Computed values

With HSE, we obtain for Pt3Ag2 (001) [I4/mmm, No. 139] (thickness t = 10.1 Å) an electronic DOS in a window of about ±0.2 eV centered on the Fermi energy of 0.861 states/eV per atom. Calculations on Ta substituting for Y in YSc4Hf [Amm2] (1 in 6) with GGA-PBEsol yield a ΔE_sub of 0.61 eV. Calculations on Se-site Br (next to 2 Cu and 2 Ge) in orthorhombic copper germanium selenide (sublattice concentration 1/15) with HSE (remark: doubtful: a missing or small moment may come from starting with too little spin, or none) yield a ΔE_sub of 0.71 eV. With HSE, we obtain for Ag-site Ru in disilver carbonate (Ag2CO3) [P21/m, No. 11] (sublattice concentration 1/12) (remark: doubtful: differences from other cells or methods may come from unequal k-meshes, smearings or other settings) a highest spin moment of any atom of 1.851 μB. Calculations on MnP-type iridium monosilicide (110) (thickness t = 8.4 Å) with SOGGA (remark: doubtful: it includes the strain energy of another functional's geometry) yield a surface energy of 2.49 J/m². Calculations on the (110) surface of CaZnTeO5 [C2/c] (10.1 Å film) with MACE-MPA-0 (machine-learned potential) yield a surface energy of 0.64 J/m². With GGA-PBEsol, we obtain for Ca-site Nb in CaCu2O3 [Pmmn, No. 59] (sublattice concentration 1/8) (remark: doubtful: two programs disagree under PBEsol) a ΔE_sub of -0.02 eV. Calculations on RhAl8 (100) [I4/mmm, No. 139] (thickness t = 4.2 Å) with MACE-MPA-0 (machine-learned potential) yield a surface energy of 1.00 J/m². With HSE, we obtain for Ru-site Mn (site 1 of 2) in Ba4LaRu3O12 [C2/m, No. 12] (sublattice concentration 1/6) an electronic DOS in a window of about ±0.4 eV centered on the Fermi energy of 0.070 states/eV per atom, a DOS spin polarization near EF of -99.20 %, a total spin magnetic moment of the cell of 13 μB and a highest spin moment of any atom of 2.600 μB. Calculations on the (100) surface of Hg4ZnSe2Te3 [Imm2] (6.6 Å film) with HSE yield a calculated energy band gap of 1.33 eV. With PET-OMat-S (machine-learned potential), we obtain for K-site Sr in KLaSiS4 [P21, No. 4] (sublattice concentration 1/4) a ΔE_sub of -0.67 eV. With DSH, we obtain for S-site As (site 1 of 3) in Hf2S3Se [P3m1, No. 156] (sublattice concentration 1/12) (remark: doubtful) a calculated largest gap near EF of 0.655 eV, a total spin magnetic moment of the cell of 0.500 μB and a highest spin moment of any atom of 0.161 μB.